compound; space group; theory; result
intermetallic ZnIn6Bi; C2/m, No. 12; r²SCAN; "average Bader charge of Zn -0.05 e; average Bader charge of In 0.05 e; average Bader charge of Bi -0.24 e"
Mn2FeB2 (manganese iron boride); P4/mbm, No. 127; r²SCAN; "average Bader charge of Mn 0.70 e; average Bader charge of Fe 0.18 e; average Bader charge of B -0.79 e"
Ce2FeO2S2; C2/m, No. 12; r²SCAN; "average Bader charge of Ce 1.99 e; average Bader charge of Fe 1.26 e; average Bader charge of O -1.32 e; average Bader charge of S -1.30 e"
CdUBr6; C2/m; r2SCAN+rVV10; "average Bader charge of Cd 1.04 e; average Bader charge of U 2.20 e; average Bader charge of Br -0.54 e"
YAl3Cl12; P3112; r2SCAN+rVV10; "average Bader charge of Y 2.19 e; average Bader charge of Al 2.46 e; average Bader charge of Cl -0.80 e"
As2Po4Sn; R-3m, No. 166; r2SCAN+rVV10; "average Bader charge of Sn 0.46 e; average Bader charge of As -0.05 e; average Bader charge of Po -0.09 e"
SrNi2B2 (strontium nickel boride); Cmcm, No. 63; r²SCAN; "average Bader charge of Sr 1.38 e; average Bader charge of Ni -0.21 e; average Bader charge of B -0.48 e"
HfMnFeAl; F-43m; r²SCAN; "average Bader charge of Hf 1.11 e; average Bader charge of Mn -0.59 e; average Bader charge of Fe -1.13 e; average Bader charge of Al 0.61 e"
intermetallic Sr3Cu4Zn4; Immm, No. 71; r²SCAN; "average Bader charge of Sr 1.35 e; average Bader charge of Cu -0.68 e; average Bader charge of Zn -0.33 e"
CaTiIr2Ge (calcium titanium iridium germanide); I-4m2, No. 119; r²SCAN; "average Bader charge of Ca 1.42 e; average Bader charge of Ti 1.46 e; average Bader charge of Ir -1.51 e; average Bader charge of Ge 0.15 e"
intermetallic NbFe4Ni15; P4/mmm, No. 123; r²SCAN; "average Bader charge of Nb 1.27 e; average Bader charge of Fe 0.53 e; average Bader charge of Ni -0.23 e"
C15H14ClCuN3O6; P-1; r2SCAN+rVV10; "average Bader charge of N -0.29 e; average Bader charge of H 0.16 e; average Bader charge of Cu 1.23 e; average Bader charge of C 0.20 e; average Bader charge of O -0.88 e; average Bader charge of Cl -0.26 e"
Fe2GeO5; Cmcm, No. 63; r2SCAN+U; "average Bader charge of Fe 1.93 e; average Bader charge of Ge 2.55 e; average Bader charge of O -1.28 e"
Ba2PdThO6; Fm-3m; r²SCAN; "average Bader charge of Ba 1.59 e; average Bader charge of Pd 1.51 e; average Bader charge of Th 2.63 e; average Bader charge of O -1.22 e"
Sr4Ag2Ga; R-3m; r²SCAN; "average Bader charge of Sr 1.23 e; average Bader charge of Ag -1.67 e; average Bader charge of Ga -1.59 e"
intermetallic BaCo2Al5; Immm, No. 71; r²SCAN; "average Bader charge of Ba 1.15 e; average Bader charge of Co -3.64 e; average Bader charge of Al 1.23 e"
intermetallic Ta3Cr; P4/mmm, No. 123; r²SCAN; "average Bader charge of Ta 0.09 e; average Bader charge of Cr -0.26 e"
AgCuGaMg3Y3; P-6, No. 174; r²SCAN; "average Bader charge of Y 1.53 e; average Bader charge of Mg 1.26 e; average Bader charge of Cu -3.18 e; average Bader charge of Ag -2.43 e; average Bader charge of Ga -2.75 e"
BaSn5; P6/mmm; r²SCAN; "average Bader charge of Ba 1.25 e; average Bader charge of Sn -0.25 e"
Sr3Rh2O7 (strontium rhodium oxide); I4/mmm, No. 139; r²SCAN; "average Bader charge of Sr 1.62 e; average Bader charge of Rh 1.64 e; average Bader charge of O -1.16 e"
Rb2KMg2Cl7 (rubidium potassium magnesium chloride); I4/mmm, No. 139; r2SCAN+rVV10; "average Bader charge of Rb 0.87 e; average Bader charge of K 0.89 e; average Bader charge of Mg 1.74 e; average Bader charge of Cl -0.87 e"
intermetallic Zr2Ir3Al9; Cmcm, No. 63; r²SCAN; "average Bader charge of Zr 1.38 e; average Bader charge of Ir -5.34 e; average Bader charge of Al 1.48 e"
intermetallic LaNi3Ir2; Cmmm, No. 65; r²SCAN; "average Bader charge of La 1.60 e; average Bader charge of Ni -0.05 e; average Bader charge of Ir -0.73 e"
Zn4InAs3 (zinc indium arsenide); R-3m, No. 166; r²SCAN; "average Bader charge of Zn 0.56 e; average Bader charge of In 0.57 e; average Bader charge of As -0.94 e"
TmNiGe2 (thulium nickel germanide); Cmcm, No. 63; r²SCAN; "average Bader charge of Tm 1.66 e; average Bader charge of Ni -0.61 e; average Bader charge of Ge -0.52 e"
intermetallic NaSn5; P-42_1m, No. 113; r²SCAN; "average Bader charge of Na 0.83 e; average Bader charge of Sn -0.17 e"
BiScNbO6 (bismuth scandium niobium oxide); P4_2nm, No. 102; r²SCAN; "average Bader charge of Bi 2.28 e; average Bader charge of Sc 2.15 e; average Bader charge of Nb 2.88 e; average Bader charge of O -1.22 e"
SrAl2Ge2 (strontium aluminum germanide); P-3m1, No. 164; r²SCAN; "average Bader charge of Sr 1.39 e; average Bader charge of Al 1.75 e; average Bader charge of Ge -2.44 e"
Pt3AuB (platinum gold boride); R-3m, No. 166; r²SCAN; "average Bader charge of Pt -0.18 e; average Bader charge of Au 0.00 e; average Bader charge of B 0.54 e"
intermetallic Ca2Mg3Cu4; C2/m, No. 12; r²SCAN; "average Bader charge of Ca 1.29 e; average Bader charge of Mg 1.34 e; average Bader charge of Cu -1.64 e"
CH3NdO7S; P43; r2SCAN+rVV10; "average Bader charge of Nd 2.39 e; average Bader charge of H 0.46 e; average Bader charge of C 1.69 e; average Bader charge of S 4.12 e; average Bader charge of O -1.37 e"
intermetallic Ca2Co17; R-3m, No. 166; r²SCAN; "average Bader charge of Ca 1.34 e; average Bader charge of Co -0.16 e"